Relaxed structures from a DFT study of Mn substituting for Mo at the coincidence interface of tetragonal MoSi2(110) with O-terminated α-quartz SiO2(0001)

They can include metastable forms and reference structures, such as a clean host or a free molecule. Learned potentials proposed many of the starting structures, and made any amorphous part.

A slab (MnMo46O84Si129, net moment 1.7 μB), relaxed in r2SCAN with the first 48 atoms held:
260
Lattice="13.5521 0 0 6.7438 11.755 0 0 0 35.76" pbc="T T F"
Si 11.735 5.017 15.068
Si 16.52 6.663 15.313
Si 7.005 3.799 15.428
Si 12.997 10.16 15.391
Si 10.858 0.272 15.528
Si 2.146 1.629 15.549
O 11.549 3.495 15.582
Si 7.978 8.313 15.636
O 16.354 5.294 16.173
O 13.618 8.91 16.209
O 2.365 0.235 16.319
O 11.591 6.006 16.345
O 16.378 7.924 16.29
O 7.434 2.557 16.372
O 6.739 5.064 16.422
O 17.234 10.795 16.534
O 12.468 11.173 16.567
O 11.331 1.356 16.683
O 1.94 2.75 16.739
O 8.478 7.139 16.692
O 7.2 9.367 16.652
Si 11.523 3.014 17.177
Si 16.282 5.297 17.862
Si 13.972 9.064 17.891
Si 16.12 10.508 17.946
Si 11.7 5.409 17.984
Si 7.162 2.565 18.054
Si 7.144 5.148 18.103
Si 9.457 6.569 18.131
Si 7.121 10.484 18.069
Si 11.685 10.558 18.084
Mo 9.457 11.721 18.245
Si 2.705 2.8 18.276
Mo 13.926 4.008 18.313
Mo 7.139 7.89 18.349
Mo 16.287 7.909 18.286
Mo 18.447 11.67 18.331
Mo 7.171 0.005 18.384
Mo 4.936 3.928 18.43
Mo 9.439 3.941 18.351
Si 13.987 6.564 18.393
Mo 11.673 7.933 18.424
Si 9.317 1.348 18.528
Si 4.974 1.372 18.454
Si 4.962 6.47 18.463
Si 9.544 9.224 18.472
Si 18.451 9.164 18.571
Si 13.327 1.708 18.715
O 4.012 2.946 6.505
O 4.98 1.691 6.685
O 5.429 7.736 6.849
O 13.78 0.622 6.862
O 8.919 5.312 6.886
O 11.011 8.507 6.964
O 15.115 11.374 7.111
O 15.076 5.35 7.188
O 7.63 11.168 7.711
Si 4.433 2.481 7.996
O 8.367 6.205 8.113
O 17.597 9.544 8.066
O 11.453 7.616 8.234
O 15.635 4.368 8.335
Si 5.095 8.264 8.331
Si 9.088 4.778 8.403
O 16.238 9.176 8.43
Si 13.549 0.546 8.46
Si 10.581 8.977 8.452
Si 15.379 10.636 8.486
Si 14.604 5.572 8.723
O 5.47 3.344 8.867
O 3.421 1.701 8.968
O 8.163 3.587 8.967
O 9.079 8.892 8.963
O 12.124 0.211 9.081
O 10.518 4.705 9.11
O 6.399 8.836 9.104
O 13.124 5.209 9.181
O 11.349 10.198 9.181
O 4.349 7.21 9.313
O 14.046 10.124 9.269
O 14.311 1.577 9.434
O 16.229 11.611 9.481
O 15.199 6.77 9.616
Si 6.768 3.549 9.796
Si 7.784 8.755 9.907
Si 11.77 5.092 10.046
Si 2.242 1.772 10.06
Si 12.689 10.221 10.106
Si 10.927 0.047 10.151
Si 16.659 7.014 10.31
O 6.63 4.961 10.569
O 7.831 7.364 10.733
O 6.848 2.328 10.846
O 2.299 3.21 10.777
O 11.478 6.482 10.826
O 7.867 10.001 10.946
O 10.855 1.418 10.999
O 12.667 11.582 10.988
O 2.453 0.578 11.14
O 11.972 3.877 11.105
O 3.41 5.647 11.136
O 12.579 8.937 11.087
O 18 10.538 11.128
O 16.55 8.273 11.333
Si 7.287 6.075 11.529
Si 6.498 1.09 11.808
Si 2.72 4.364 11.816
Si 12.04 7.621 11.831
Si 11.324 2.639 11.918
Si 8.499 11.106 11.929
Si 17.297 9.471 12.123
O 8.594 5.431 12.246
O 14.879 4.825 12.499
O 7.881 0.684 12.563
O 6.132 6.501 12.575
O 13.292 7.013 12.644
O 10.001 3.186 12.686
O 3.798 3.756 12.846
O 10.803 8.07 12.796
O 7.25 11.662 12.801
O 5.36 1.561 12.873
O 12.451 2.075 12.944
O 9.648 10.469 12.884
O 16.196 10.281 13.004
O 18.443 8.819 13.081
Si 9.336 4.508 13.334
Si 14.186 5.938 13.437
Si 15.328 11.48 13.645
Si 13.247 0.926 13.744
Si 4.567 2.67 13.743
Si 5.538 7.473 13.715
Si 10.364 9.305 13.743
O 10.549 5.351 14.017
O 15.357 6.734 14.196
O 8.23 4.088 14.431
O 13.206 5.15 14.447
O 11.713 9.812 14.477
O 14.146 10.862 14.539
O 12.171 0.049 14.614
O 9.581 0.608 14.608
O 4.425 6.691 14.582
O 6.829 7.839 14.637
O 14.325 1.653 14.709
O 3.458 1.943 14.671
O 5.637 3.469 14.653
O 9.279 8.839 14.87
Mo 1.566 1.97 20.506
Si 8.336 3.291 20.51
Si 12.813 3.395 20.532
Si 6.066 4.568 20.541
Si 10.57 4.592 20.458
Si 15.075 4.617 20.504
Si 10.585 7.224 20.546
Si 15.121 7.239 20.523
Si 8.28 8.504 20.547
Si 12.826 8.549 20.522
Si 8.316 11.127 20.506
Si 12.834 11.112 20.516
Si 17.315 11.127 20.496
Si 8.296 0.643 20.619
Si 3.796 0.653 20.56
Mo 6.052 1.976 20.628
Mo 10.599 1.963 20.604
Si 3.813 3.316 20.573
Mo 3.802 5.921 20.617
Mo 8.318 5.919 20.554
Mo 12.837 5.934 20.568
Si 6.077 7.208 20.585
Si 17.303 8.515 20.625
Mo 6.064 9.82 20.63
Mo 10.55 9.838 20.641
Mo 15.091 9.822 20.622
Si 12.837 0.568 20.681
Mo 2.67 0.043 22.85
Si 4.948 1.333 22.817
Si 9.478 1.343 22.808
Si 13.991 1.355 22.826
Si 2.664 2.639 22.802
Si 7.187 2.63 22.837
Si 11.708 2.646 22.846
Mo 4.93 3.94 22.838
Mo 9.453 3.942 22.811
Mo 13.969 3.94 22.803
Si 7.201 5.255 22.793
Si 11.714 5.263 22.788
Si 16.221 5.253 22.823
Si 4.916 6.55 22.81
Si 9.427 6.55 22.779
Si 13.947 6.565 22.766
Mo 11.699 7.869 22.834
Mo 16.222 7.867 22.846
Si 9.44 9.176 22.823
Si 13.963 9.187 22.804
Si 18.485 9.176 22.841
Si 16.2 10.472 22.816
Mo 7.204 0.033 22.866
Mo 11.723 0.031 22.856
Mo 7.179 7.865 22.858
Si 7.175 10.463 22.868
Si 11.698 10.479 22.852
Si 10.553 4.599 25.027
Si 15.108 7.246 25.01
Si 3.784 0.65 25.09
Si 8.325 0.687 25.13
Si 12.837 0.687 25.081
Mo 1.555 2.004 25.077
Mo 6.051 1.98 25.114
Mo 10.599 2.02 25.12
Si 3.809 3.29 25.136
Si 8.326 3.3 25.067
Si 6.034 4.571 25.07
Si 15.084 4.602 25.085
Mo 3.789 5.888 25.059
Mo 8.317 5.894 25.066
Mo 12.852 5.917 25.056
Si 6.056 7.202 25.118
Si 10.598 7.227 25.065
Si 8.304 8.485 25.127
Si 12.834 8.528 25.101
Si 17.378 8.529 25.117
Mo 6.034 9.813 25.123
Mo 10.561 9.811 25.092
Mo 15.091 9.833 25.087
Si 8.289 11.112 25.13
Si 17.353 11.131 25.106
Si 12.816 3.309 25.201
Si 12.839 11.135 25.154
Mn 16.293 7.878 27.046
Si 13.911 1.56 27.217
Si 11.653 5.219 27.173
Si 14.065 6.701 27.21
Mo 7.207 0.065 27.332
Mo 11.757 0.11 27.267
Si 4.872 1.174 27.346
Si 7.226 2.658 27.298
Mo 9.463 3.989 27.262
Si 7.117 5.166 27.251
Si 16.246 5.514 27.333
Si 4.888 6.563 27.324
Si 9.506 6.601 27.276
Mo 7.163 7.716 27.327
Mo 11.771 7.814 27.297
Si 16.225 10.654 27.317
Mo 9.318 11.712 27.305
Si 9.522 1.415 27.435
Si 2.68 2.46 27.363
Mo 4.905 3.89 27.36
Mo 13.966 4.101 27.363
Si 9.494 9.128 27.37
Si 14.091 9.205 27.439
Si 7.092 10.197 27.408
Si 11.637 10.402 27.384
Mo 11.717 2.687 27.837
Mo 18.221 9.113 27.801
Si 0.417 0.125 29.039
Si 2.669 3.999 29.061
Si 8.328 5.839 29.126
Si 12.797 5.913 29.093
Si 15.934 9.05 29.132
Si 6.02 2.029 29.183

A slab (MnMo46O84Si129, net moment 3 μB), relaxed in r2SCAN with the first 48 atoms held:
260
Lattice="13.5521 0 0 6.7438 11.755 0 0 0 35.76" pbc="T T F"
Si 11.735 5.017 15.068
Si 16.52 6.663 15.313
Si 7.005 3.799 15.428
Si 12.997 10.16 15.391
Si 10.858 0.272 15.528
Si 2.146 1.629 15.549
O 11.549 3.495 15.582
Si 7.978 8.313 15.636
O 16.354 5.294 16.173
O 13.618 8.91 16.209
O 2.365 0.235 16.319
O 11.591 6.006 16.345
O 16.378 7.924 16.29
O 7.434 2.557 16.372
O 6.739 5.064 16.422
O 17.234 10.795 16.534
O 12.468 11.173 16.567
O 11.331 1.356 16.683
O 1.94 2.75 16.739
O 8.478 7.139 16.692
O 7.2 9.367 16.652
Si 11.523 3.014 17.177
Si 16.282 5.297 17.862
Si 13.972 9.064 17.891
Si 16.12 10.508 17.946
Si 11.7 5.409 17.984
Si 7.162 2.565 18.054
Si 7.144 5.148 18.103
Si 9.457 6.569 18.131
Si 7.121 10.484 18.069
Si 11.685 10.558 18.084
Mo 9.457 11.721 18.245
Si 2.705 2.8 18.276
Mo 13.926 4.008 18.313
Mo 7.139 7.89 18.349
Mo 16.287 7.909 18.286
Mo 18.447 11.67 18.331
Mo 7.171 0.005 18.384
Mo 4.936 3.928 18.43
Mo 9.439 3.941 18.351
Si 13.987 6.564 18.393
Mo 11.673 7.933 18.424
Si 9.317 1.348 18.528
Si 4.974 1.372 18.454
Si 4.962 6.47 18.463
Si 9.544 9.224 18.472
Si 18.451 9.164 18.571
Si 13.327 1.708 18.715
O 4.02 2.939 6.504
O 4.987 1.684 6.692
O 5.433 7.737 6.85
O 13.779 0.623 6.863
O 8.921 5.311 6.888
O 11.012 8.506 6.967
O 15.12 11.376 7.11
O 15.074 5.352 7.187
O 7.628 11.168 7.712
Si 4.433 2.477 7.997
O 8.367 6.203 8.114
O 17.594 9.543 8.065
O 11.45 7.614 8.237
O 15.634 4.367 8.332
Si 5.094 8.263 8.332
Si 9.086 4.776 8.404
O 16.234 9.174 8.429
Si 13.546 0.545 8.461
Si 10.578 8.975 8.453
Si 15.377 10.635 8.485
Si 14.602 5.571 8.723
O 5.465 3.341 8.872
O 3.416 1.699 8.965
O 8.161 3.584 8.965
O 9.074 8.891 8.96
O 12.12 0.21 9.079
O 10.515 4.702 9.114
O 6.394 8.837 9.109
O 13.122 5.206 9.18
O 11.344 10.195 9.185
O 4.346 7.208 9.311
O 14.041 10.125 9.264
O 14.307 1.577 9.437
O 16.226 11.608 9.484
O 15.197 6.768 9.617
Si 6.767 3.547 9.797
Si 7.781 8.754 9.907
Si 11.769 5.09 10.047
Si 2.239 1.772 10.06
Si 12.688 10.22 10.107
Si 10.924 0.047 10.151
Si 16.658 7.014 10.31
O 6.631 4.96 10.569
O 7.829 7.364 10.733
O 6.849 2.327 10.848
O 2.299 3.211 10.774
O 11.478 6.482 10.825
O 7.868 10.001 10.946
O 10.853 1.419 10.997
O 12.667 11.581 10.988
O 2.451 0.58 11.141
O 11.972 3.878 11.107
O 3.409 5.648 11.138
O 12.582 8.936 11.087
O 17.999 10.54 11.13
O 16.55 8.274 11.33
Si 7.288 6.073 11.529
Si 6.499 1.087 11.808
Si 2.721 4.362 11.815
Si 12.041 7.619 11.83
Si 11.324 2.638 11.919
Si 8.5 11.106 11.93
Si 17.297 9.47 12.122
O 8.595 5.429 12.245
O 14.881 4.821 12.503
O 7.883 0.681 12.562
O 6.134 6.498 12.577
O 13.294 7.009 12.642
O 10.002 3.185 12.688
O 3.801 3.752 12.841
O 10.806 8.069 12.796
O 7.252 11.659 12.806
O 5.363 1.557 12.876
O 12.452 2.072 12.941
O 9.651 10.467 12.881
O 16.197 10.278 13.006
O 18.444 8.817 13.078
Si 9.337 4.507 13.334
Si 14.187 5.936 13.437
Si 15.329 11.478 13.646
Si 13.248 0.924 13.745
Si 4.569 2.668 13.742
Si 5.539 7.471 13.715
Si 10.366 9.304 13.742
O 10.548 5.351 14.017
O 15.357 6.734 14.196
O 8.23 4.088 14.431
O 13.206 5.15 14.447
O 11.713 9.812 14.478
O 14.146 10.862 14.54
O 12.172 0.048 14.615
O 9.581 0.607 14.608
O 4.424 6.691 14.582
O 6.829 7.838 14.638
O 14.324 1.654 14.71
O 3.457 1.943 14.671
O 5.636 3.469 14.653
O 9.279 8.839 14.868
Mo 1.568 1.971 20.5
Si 8.339 3.292 20.514
Si 12.81 3.398 20.525
Si 6.068 4.568 20.541
Si 10.57 4.594 20.459
Si 15.078 4.619 20.5
Si 10.584 7.222 20.545
Si 15.122 7.239 20.526
Si 8.279 8.502 20.547
Si 12.829 8.55 20.523
Si 8.316 11.126 20.501
Si 12.838 11.111 20.517
Si 17.314 11.124 20.498
Si 8.299 0.642 20.621
Si 3.798 0.654 20.557
Mo 6.056 1.974 20.629
Mo 10.597 1.961 20.602
Si 3.818 3.318 20.572
Mo 3.803 5.923 20.62
Mo 8.318 5.918 20.553
Mo 12.837 5.936 20.569
Si 6.076 7.206 20.586
Si 17.303 8.512 20.631
Mo 6.062 9.818 20.629
Mo 10.553 9.837 20.638
Mo 15.094 9.821 20.628
Si 12.835 0.565 20.677
Mo 2.671 0.042 22.834
Si 4.953 1.335 22.814
Si 9.48 1.342 22.818
Si 13.989 1.351 22.813
Si 2.667 2.643 22.788
Si 7.194 2.632 22.837
Si 11.708 2.646 22.831
Mo 4.934 3.942 22.838
Mo 9.456 3.945 22.812
Mo 13.97 3.94 22.785
Si 7.203 5.254 22.801
Si 11.712 5.264 22.803
Si 16.226 5.257 22.826
Si 4.917 6.548 22.82
Si 9.429 6.546 22.78
Si 13.952 6.566 22.778
Mo 11.699 7.87 22.829
Si 9.44 9.175 22.814
Si 13.969 9.183 22.813
Si 18.485 9.173 22.849
Si 11.701 10.481 22.847
Si 16.2 10.467 22.822
Mo 7.209 0.028 22.875
Mo 11.725 0.025 22.853
Mo 7.178 7.862 22.855
Mo 16.22 7.864 22.865
Si 7.175 10.458 22.856
Mo 1.561 1.991 25.04
Si 15.099 4.602 25.041
Mo 12.854 5.91 25.05
Si 3.784 0.66 25.067
Si 8.329 0.694 25.145
Si 12.831 0.676 25.076
Mo 6.057 1.982 25.109
Mo 10.6 2.008 25.096
Si 3.812 3.287 25.122
Si 8.345 3.31 25.067
Si 12.809 3.314 25.138
Si 6.04 4.571 25.086
Si 10.575 4.597 25.073
Mo 3.788 5.884 25.08
Mo 8.316 5.896 25.07
Si 6.046 7.195 25.13
Si 10.585 7.221 25.058
Si 15.091 7.229 25.072
Si 8.306 8.486 25.103
Si 12.821 8.515 25.087
Si 17.367 8.519 25.133
Mo 6.029 9.81 25.13
Mo 10.553 9.828 25.075
Mo 15.087 9.836 25.124
Si 8.289 11.121 25.109
Si 17.357 11.139 25.113
Si 12.832 11.145 25.161
Si 13.848 1.64 27.131
Mn 14.036 4.001 27.069
Mo 11.709 7.857 27.218
Mo 11.782 0.066 27.315
Si 4.868 1.19 27.305
Si 7.269 2.668 27.275
Mo 9.488 3.995 27.276
Si 7.125 5.196 27.279
Si 11.727 5.262 27.275
Si 16.213 5.388 27.324
Si 9.502 6.6 27.312
Mo 7.151 7.76 27.293
Mo 16.222 7.956 27.273
Si 9.475 9.133 27.341
Si 16.236 10.671 27.333
Mo 9.312 11.743 27.287
Mo 7.209 0.084 27.359
Si 9.601 1.441 27.418
Si 2.662 2.502 27.358
Mo 4.927 3.863 27.358
Si 4.901 6.51 27.416
Si 13.895 9.252 27.371
Si 7.165 10.235 27.389
Si 11.59 10.423 27.376
Si 13.889 6.504 27.456
Mo 18.381 9.142 27.693
Mo 11.784 2.819 27.977
Si 0.426 0.216 28.969
Si 5.963 2.138 29.142
Si 15.711 3.979 29.07
Si 13.216 4.613 29.201
Si 8.345 5.809 29.164
Si 15.445 9.456 29.233

A slab (MnMo46O84Si129, net moment 2.5 μB), relaxed in r2SCAN with the first 48 atoms held:
260
Lattice="13.5521 0 0 6.7438 11.755 0 0 0 35.76" pbc="T T F"
Si 11.735 5.017 15.068
Si 16.52 6.663 15.313
Si 7.005 3.799 15.428
Si 12.997 10.16 15.391
Si 10.858 0.272 15.528
Si 2.146 1.629 15.549
O 11.549 3.495 15.582
Si 7.978 8.313 15.636
O 16.354 5.294 16.173
O 13.618 8.91 16.209
O 2.365 0.235 16.319
O 11.591 6.006 16.345
O 16.378 7.924 16.29
O 7.434 2.557 16.372
O 6.739 5.064 16.422
O 17.234 10.795 16.534
O 12.468 11.173 16.567
O 11.331 1.356 16.683
O 1.94 2.75 16.739
O 8.478 7.139 16.692
O 7.2 9.367 16.652
Si 11.523 3.014 17.177
Si 16.282 5.297 17.862
Si 13.972 9.064 17.891
Si 16.12 10.508 17.946
Si 11.7 5.409 17.984
Si 7.162 2.565 18.054
Si 7.144 5.148 18.103
Si 9.457 6.569 18.131
Si 7.121 10.484 18.069
Si 11.685 10.558 18.084
Mo 9.457 11.721 18.245
Si 2.705 2.8 18.276
Mo 13.926 4.008 18.313
Mo 7.139 7.89 18.349
Mo 16.287 7.909 18.286
Mo 18.447 11.67 18.331
Mo 7.171 0.005 18.384
Mo 4.936 3.928 18.43
Mo 9.439 3.941 18.351
Si 13.987 6.564 18.393
Mo 11.673 7.933 18.424
Si 9.317 1.348 18.528
Si 4.974 1.372 18.454
Si 4.962 6.47 18.463
Si 9.544 9.224 18.472
Si 18.451 9.164 18.571
Si 13.327 1.708 18.715
O 4.011 2.946 6.503
O 4.979 1.69 6.685
O 13.775 0.627 6.861
O 8.921 5.315 6.884
O 5.432 7.738 6.85
O 11.01 8.503 6.967
O 15.112 11.374 7.109
O 15.076 5.347 7.19
O 7.625 11.172 7.709
Si 4.431 2.483 7.995
O 8.368 6.209 8.11
O 17.596 9.545 8.063
O 11.45 7.616 8.24
O 15.634 4.366 8.34
Si 5.095 8.266 8.332
Si 9.087 4.781 8.401
O 16.237 9.178 8.431
Si 13.545 0.55 8.46
Si 10.579 8.978 8.453
Si 15.377 10.637 8.485
Si 14.603 5.573 8.724
O 5.468 3.346 8.865
O 3.419 1.704 8.967
O 8.161 3.591 8.964
O 9.077 8.897 8.962
O 12.121 0.216 9.081
O 10.516 4.707 9.109
O 6.397 8.839 9.106
O 13.122 5.211 9.18
O 11.347 10.2 9.179
O 4.348 7.212 9.314
O 14.045 10.128 9.27
O 14.309 1.581 9.433
O 16.228 11.613 9.479
O 15.198 6.771 9.616
Si 6.767 3.547 9.794
Si 7.783 8.753 9.907
Si 11.769 5.09 10.046
Si 2.24 1.772 10.059
Si 12.687 10.221 10.106
Si 10.924 0.047 10.151
Si 16.658 7.014 10.31
O 6.628 4.955 10.575
O 7.83 7.358 10.726
O 6.849 2.32 10.836
O 2.299 3.207 10.782
O 11.477 6.478 10.831
O 10.851 1.414 11.004
O 7.867 9.994 10.953
O 12.664 11.578 10.994
O 2.45 0.574 11.135
O 11.971 3.873 11.101
O 3.41 5.646 11.134
O 12.576 8.934 11.082
O 17.998 10.535 11.124
O 16.549 8.271 11.335
Si 7.286 6.073 11.528
Si 6.496 1.09 11.806
Si 2.717 4.365 11.816
Si 12.037 7.62 11.831
Si 11.323 2.638 11.919
Si 8.499 11.105 11.93
Si 17.295 9.471 12.122
O 8.594 5.432 12.247
O 14.874 4.83 12.493
O 7.878 0.687 12.566
O 6.132 6.504 12.573
O 13.289 7.018 12.649
O 10.002 3.188 12.687
O 10.8 8.072 12.794
O 7.25 11.662 12.803
O 5.357 1.568 12.867
O 12.452 2.076 12.943
O 3.791 3.762 12.853
O 9.65 10.473 12.885
O 16.195 10.284 13.001
O 18.441 8.821 13.081
Si 9.336 4.509 13.334
Si 14.184 5.94 13.437
Si 15.328 11.482 13.645
Si 13.248 0.927 13.744
Si 4.565 2.673 13.743
Si 5.537 7.474 13.714
Si 10.364 9.307 13.743
O 10.549 5.353 14.018
O 15.357 6.734 14.197
O 8.23 4.088 14.431
O 13.206 5.149 14.446
O 11.714 9.811 14.478
O 14.146 10.862 14.54
O 12.171 0.049 14.614
O 9.581 0.608 14.608
O 4.424 6.692 14.581
O 6.829 7.839 14.638
O 14.325 1.655 14.709
O 3.459 1.942 14.672
O 5.636 3.47 14.653
O 9.278 8.841 14.87
Mo 1.568 1.972 20.508
Si 8.336 3.293 20.509
Si 12.817 3.396 20.532
Si 6.064 4.569 20.545
Si 10.572 4.594 20.457
Si 15.078 4.616 20.509
Si 10.586 7.222 20.546
Si 15.123 7.235 20.527
Si 8.28 8.501 20.547
Si 12.828 8.546 20.523
Si 8.318 11.127 20.501
Si 12.835 11.11 20.511
Si 17.317 11.126 20.497
Si 8.297 0.642 20.614
Si 3.797 0.655 20.555
Mo 6.053 1.977 20.626
Mo 10.6 1.965 20.594
Si 3.814 3.317 20.58
Mo 3.803 5.921 20.627
Mo 8.318 5.919 20.554
Mo 12.84 5.934 20.571
Si 6.076 7.205 20.589
Si 17.304 8.511 20.627
Mo 6.065 9.817 20.624
Mo 10.553 9.836 20.637
Mo 15.094 9.819 20.624
Si 12.84 0.566 20.677
Mo 2.675 0.042 22.837
Mo 11.723 0.032 22.842
Si 4.949 1.335 22.809
Si 9.48 1.344 22.789
Si 13.993 1.353 22.826
Si 2.663 2.636 22.828
Si 7.187 2.635 22.83
Si 11.712 2.648 22.834
Mo 4.929 3.941 22.849
Mo 9.453 3.946 22.807
Mo 13.97 3.939 22.809
Si 16.224 5.25 22.847
Si 7.199 5.258 22.805
Si 11.713 5.262 22.792
Si 4.917 6.546 22.829
Si 9.426 6.551 22.784
Si 13.95 6.559 22.78
Mo 11.703 7.863 22.834
Si 9.443 9.171 22.815
Si 13.967 9.182 22.805
Si 18.487 9.175 22.838
Si 7.177 10.464 22.85
Si 11.705 10.477 22.839
Si 16.204 10.47 22.814
Mo 7.206 0.032 22.856
Mo 7.179 7.864 22.856
Mo 16.224 7.863 22.862
Si 10.551 4.603 25.04
Si 15.109 7.224 25.034
Si 3.784 0.647 25.073
Si 8.326 0.697 25.095
Si 12.845 0.709 25.084
Mo 1.541 1.987 25.094
Mo 6.053 1.98 25.105
Mo 10.602 2.018 25.086
Si 8.327 3.313 25.05
Si 6.039 4.578 25.096
Si 15.08 4.581 25.125
Mo 3.79 5.886 25.096
Mo 8.309 5.909 25.077
Mo 12.846 5.907 25.071
Si 6.05 7.221 25.146
Si 10.593 7.22 25.08
Si 8.311 8.499 25.109
Si 12.831 8.517 25.103
Si 17.374 8.535 25.128
Mo 6.039 9.832 25.09
Mo 10.577 9.805 25.063
Mo 15.095 9.84 25.093
Si 8.294 11.112 25.087
Si 12.838 11.137 25.137
Si 17.371 11.136 25.09
Si 3.806 3.283 25.16
Si 12.825 3.297 25.183
Mn 11.707 0.161 27.124
Mo 9.455 3.973 27.248
Si 11.644 5.18 27.216
Si 14.021 6.626 27.25
Mo 9.373 11.684 27.224
Mo 7.228 0.093 27.308
Si 4.882 1.169 27.319
Si 9.495 1.417 27.346
Si 7.234 2.692 27.273
Si 7.124 5.218 27.311
Si 9.497 6.599 27.325
Mo 7.185 7.833 27.321
Mo 11.755 7.793 27.303
Mo 16.239 7.937 27.26
Si 9.494 9.132 27.326
Si 7.071 10.488 27.338
Si 16.255 10.68 27.299
Si 13.966 1.288 27.401
Si 2.637 2.409 27.398
Mo 4.927 3.879 27.379
Mo 13.942 3.994 27.365
Si 16.25 5.436 27.384
Si 4.915 6.543 27.402
Si 14.015 9.253 27.377
Si 11.646 10.386 27.364
Mo 11.745 2.563 27.68
Mo 18.463 9.195 27.671
Si 6.035 2.02 29.15
Si 2.665 3.927 29.108
Si 12.775 5.913 29.131
Si 8.33 5.859 29.192
Si 16.164 9.395 29.341
Si 17.975 10.986 29.289
